First-principles data

Within PBE, cubic TiCo2Hg(110) (space group Fm-3m) (8.6 Å film) is found to have a workfunction of 4.5 eV.